Calculations on Co_Cu in rhombohedral Cu₃TaS₃Te [R3m] (1 of 12 replaced) with HSE06 yield a calculated largest Eg near the Fermi energy of 2.348 eV, a calculated occupied-unoccupied gap of 2.348 eV, a net spin magnetisation per cell of 2 μB and a largest local magnetic moment (spin contribution) of 1.940 μB.

With rev-vdW-DF2, we obtain for Cl substituting for Se (site 2 of 4) in NbW3Se8 [Pmm2] (1 in 16) an electronic DOS in a window of about ±0.4 eV centered on the Fermi energy of 0.323 states/eV per atom.

With r2SCAN+D3(BJ)+SOC, we obtain for the (1 1 0) tetragonal Ir₂PdGa₃ surface [P4/mmm] (t_film = 8.2 Å) (remark: doubtful) an electronic DOS in a window of about ±0.2 eV centered on the Fermi energy of 0.512 states/eV per atom.

Calculations on Vac_O⁰ (site 2 of 4) in orthorhombic Mg₂ZnO₃ [Cmmm] (48 atoms/cell) with r2SCAN+D3(BJ) yield a calculated largest Eg near the Fermi energy of 2.625 eV and a calculated occupied-unoccupied gap of 2.625 eV.

With GAM, we obtain for C_B (6-fold site) in oP10-iron tetraboride (1 of 32 replaced) an electronic DOS in a window of about ±0.4 eV centered on the Fermi energy of 0.307 states/eV per atom.

Calculations on the (101) surface of Co8Al [I4/mmm] (9.4 Å film) with HSE06 yield an electronic DOS in a window of about ±0.2 eV centered on the Fermi energy of 0.163 states/eV per atom, an electron spin polarization in an energy window around EF of 58.82 % and a largest local magnetic moment (spin contribution) of 2.208 μB.

With PBEsol, we obtain for cubic AuInSn [F-43m] an electronic DOS in a window of about ±0.2 eV centered on the Fermi energy of 0.345 states/eV per atom, an avg. Fermi velocity vF of 10.67 10⁵ m/s, a G_Hill of 16.93 GPa, an aggregate Young's modulus Y (VRH) of 47.23 GPa, an elastic tensor component C11 of 99.58 GPa and an elastic tensor component C12 of 62.77 GPa.

Calculations on a free-standing 2D crystal of monoclinic InGa₅TeSe₅ [Cm] (1 layer thick) with HSE06+D3 yield a calculated minimum direct band gap of 2.591 eV.

Calculations on the (0 1 0) monoclinic Pt₂AuZn₆ surface [C2/m] (t_film = 5.7 Å) with PBEsol (remark: doubtful) yield an electronic DOS in a window of about ±0.2 eV centered on the Fermi energy of 0.394 states/eV per atom.

With BEEF-vdW, we obtain for the (001) surface of ScAu2Si [Cmcm] (13.9 Å film) a vacuum work function of 4.92 eV.

Calculations on monoclinic Ga₂Al₃P₅ [Cm] with DD-r2SCANH yield a calculated energy gap of 2.41 eV.

Calculations on trigonal Ca₆SO₂Cl₆ [P-31m] with HSE06+D3 yield an atomic volume of 23.1 Å3/atom.

Calculations on monoclinic In₆Ga₄AsP₅Sb₄ [C2] with r2SCAN (remark: doubtful: the gap is so narrow that the bands may be inverted) yield a directionally averaged hole effective mass (harmonic mean) of 0.068 m_e.

With r2SCAN+D4, we obtain for the (1 0 0) tetragonal Cs₂CuAuI₆ surface [I4/mmm] (t_film = 4.0 Å) (remark: doubtful: it includes the strain energy of another functional's geometry) a specific surface energy of 0.16 J m-2.

Calculations on the (11-20) surface plane of hexagonal lanthanum fluoride sulfide (LaSF) [P-6m2] (t_film = 12.3 Å) with vdW-DF-cx (remark: doubtful: it includes the strain energy of another functional's geometry) yield a specific surface energy of 1.04 J m-2.

With r2SCAN+D3(BJ), we obtain for Vac_Se⁰ (site 3 of 7) in monoclinic Hf₄SSe₇ [Pm] (24 atoms/cell) a mean radial displacement of the defect's first coordination shell (positive outward) of 0.076 angstrom and a largest host-atom relaxation distance of 0.089 angstrom.

Calculations on rhombohedral CaCu₂Al [R-3m] with PET-OMat-S (machine-learned potential) yield an elastic tensor component C44 of 17.33 GPa, a polycrystalline Poisson's ratio ν (Hill average) of 0.260, an isotropic aggregate VP of 4.899 km s⁻¹, a transverse elastic wave velocity in the polycrystal of 2.789 km s⁻¹ and a Debye temperature from elastic constants of 343.1 K.

With PBEsol, we obtain for the (1 0 0) tetragonal Ti₆C₂N surface [P4₂/mnm] (t_film = 5.0 Å) an electronic DOS in a window of about ±0.2 eV centered on the Fermi energy of 1.125 states/eV per atom.

Calculations on the (1 0 0) tetragonal Hf₃Al₂ surface [P4₂/mnm] (t_film = 3.7 Å) with HSE06 yield an electronic DOS in a window of about ±0.2 eV centered on the Fermi energy of 0.755 states/eV per atom.

With PBEsol, we obtain for a (100) surface slab of ZrPd₂Al₅ (thickness t ≈ 10 Å (ordered-cell indices), Cd substitution at the outermost Al sites) a vacuum work function of 4.39 eV.

Calculations on Zn_Cu in η-Ti₄Cu₂O (1 of 8 replaced) with PBEsol+DMFT yield a largest long-lived d-shell local moment in the paramagnetic state of 0.459 μB and a largest instantaneous d-shell moment m_inst of 1.696 μB.

With HSE06, we obtain for tetragonal Pb₄MgTe₃Se₂ [I4mm] a calculated energy gap of 1.24 eV.

Calculations on the (110) surface of SrCa3Ge2 [Pmc21] (8.5 Å film) with r2SCAN+rVV10 yield an EA of 2.26 eV.

With r2SCAN, we obtain for Sn_Zn in hexagonal Mg₃PtPd₂Zn₃ [P-62m] (1 of 9 replaced) a substitution energy of 0.08 eV.